{"compound": "Ti6C5F", "space_group": "C2/m", "system": "neutral C monovacancy (site 3 of 3), supercell size: 36 atoms, reference: pure elements", "method": "r2SCAN+rVV10", "formation energy E_f [eV]": 2.08}
{"compound": "Sn2GeS2Se4", "space_group": "P3m1", "system": "neutral F at an interstitial site, supercell size: 36 atoms, reference: pure elements", "method": "GAM", "remark": "doubtful: it includes the strain energy of another functional's geometry", "formation energy E_f [eV]": -2.89}